Experimentally, unstrained Ru (hexagonal, P63/mmc) has a band gap of 0 eV (a metal, no gap). DFT-LDA predicts that Ru in Fm-3m (+1% biaxial strain in the (111) plane, other dimensions held) has a calculated band gap E_g of 0.00 eV.
DFT (PBEsol) predicts that K2TeI2Br2 in P42/mnm has an electron band mass of 0.47 mₑ.